First-principles data

LAK on r²SCAN geometries gives a Ga atom (with a share of the trapped electrons; neighbours O at 1.90, 1.90 and 2.05 Å; nearest metal Ga at 2.55 Å; 1.69 Å from the defect) at an O vacancy (charge 0; the missing O was bonded to 3 Ga; nearest metals Ga at 1.5 Å, Ga at 1.7 Å, Ga at 2.9 Å, Ga at 3.0 Å and Zn at 3.5 Å) in amorphous Ga-Zn mixed oxide with a molar Ga-to-Zn ratio of 5:1 (remark: such values missed their lab check; a learned potential made the glass) a quadrupole coupling C_Q of ⁷¹Ga of 26.4 MHz and a field-gradient asymmetry η of 0.88.

r2SCAN meta-GGA gives a Ga atom (bonded to 4 O at 1.82 to 1.90 Å) in amorphous Ga-Zn mixed oxide with a molar Ga-to-Zn ratio of 2:1 (pristine structure from quench run 8) (remark: such values missed their lab check; a learned potential made the glass) a quadrupole coupling C_Q of ⁷¹Ga of 14.7 MHz and a field-gradient asymmetry η of 0.50.

r2SCAN meta-GGA predicts that a Ga atom (bonded to 4 O at 1.83 to 1.87 Å) in amorphous In-Ga mixed oxide with a molar In-to-Ga ratio of 1:2 (pristine structure from quench run 5) (remark: such values missed their lab check; a learned potential made the glass) has a quadrupole coupling C_Q of ⁷¹Ga of 26.3 MHz and a field-gradient asymmetry η of 0.32.